Calculated properties

We ran transition-state theory on r2SCAN+rVV10 on Co(CO)3(NO) adsorbed on a-SiO2 (4.1 OH/nm²) (1.45 nm² cell, gas at 10 Pa) (remark: not checked against measurements; one patch of a glass that a learned potential made; the slab has a lower form) and found that its log10(equilibrium coverage) of the molecularly adsorbed species at 250 °C, as a fraction of sites and with reactions neglected is -7.7.
When HfCl4 adsorbed on a full inhibitor layer of pinacolborane (bound by HBpin + H* → BC6H12O2* + H2; 3.3 per nm²), less one molecule per cell, on a-HfO2 (6.7 OH/nm²) (1.19 nm² cell, gas at 10 Pa) is calculated with transition-state theory on HSE06-D3(BJ)//r2SCAN+rVV10 (remark: not checked against measurements; it binds more strongly between the inhibitors; one patch of a glass that a learned potential made; with estimated vibrations), the log10(equilibrium coverage) of the molecularly adsorbed species at 250 °C, as a fraction of sites and with reactions neglected is -6.2.
When H2O adsorbed on a full inhibitor layer of trimethylamine (bound by NMe3 → C3H8N* + ½ H2; 3.2 per nm²) on bare Ru(0001) (1.57 nm² cell, gas at 10 Pa) is calculated with transition-state theory on r2SCAN+rVV10 (remark: this method missed its lab check on layers' densities and losses; includes a rearrangement of the surface), the log10(equilibrium coverage) of the molecularly adsorbed species at 250 °C, as a fraction of sites and with reactions neglected is -5.2.
When tetrakis(dimethylamido)hafnium adsorbed on a full inhibitor layer of butanethiol (bound by BuSH → C4H9S* + ½ H2; 5.3 per nm²), less one molecule per cell, on W(110)-(2×1)-O (0.5 ML, threefold hollow sites) (1.70 nm² cell, gas at 10 Pa) is calculated with transition-state theory on optB88-vdW//r2SCAN+rVV10 (remark: not checked against measurements; the reference layer relaxed to a lower form; with estimated vibrations), the log10(equilibrium coverage) of the molecularly adsorbed species at 250 °C, as a fraction of sites and with reactions neglected is -8.0.
We ran transition-state theory on rev-vdW-DF2//r2SCAN+rVV10 on (benzene)(1,3-cyclohexadiene)ruthenium adsorbed on O-covered TiN(111) (1 ML O in the sites the next N layer would occupy), 1/3 of the O carrying H (0.93 nm² cell, gas at 10 Pa) (remark: not checked against measurements) and found that its log10(equilibrium coverage) of the molecularly adsorbed species at 250 °C, as a fraction of sites and with reactions neglected is -6.6.
We ran transition-state theory on optB88-vdW//r2SCAN+rVV10 on pentakis(dimethylamido)tantalum adsorbed on a full inhibitor layer of aniline (bound by aniline → C6H6N* + ½ H2; 5.4 per nm²) on bare (111) face of copper (1.48 nm² cell, gas at 10 Pa) (remark: not checked against measurements; with estimated vibrations) and found that its log10(equilibrium coverage) of the molecularly adsorbed species at 250 °C, as a fraction of sites and with reactions neglected is -8.4.